First-principles data

## perovskite-type SrTiO3 in which barium replaces 4 of the strontium atoms in 8 formula units, a single unstressed quasi-random cell
HSE06 on r2SCAN+rVV10 geometries results
remark: not checked against measurements
excess energy over a mechanical mixture of 0.5 perovskite SrTiO3 and 0.5 perovskite BaTiO3: 22.6 meV per formula unit

## perovskite superlattice with SrTiO3 and BaTiO3 layered parallel to the (001) plane, alternating 1 and 1 cation planes, zero stress
PBEsol results
remark: not checked against measurements
excess energy over a mechanical mixture of 0.5 perovskite SrTiO3 and 0.5 perovskite BaTiO3: 9.4 meV per formula unit